bare Ru(0001) surface, reaction Co(iPr-amd)2 → C16H33CoN4* + H* (by C-H scission; Co(iPr-amd)2 = bis(N,N'-diisopropylacetamidinato)cobalt), supercell area of 1.57 nm² by r2SCAN+rVV10 → C-H distance at the transition state (a bond that the reaction breaks) 1.51 Å, lower bound on the transition state's imaginary frequency 1008 cm-1, zero-point correction to the transition-state energy (relative to the separated reactants) -0.27 eV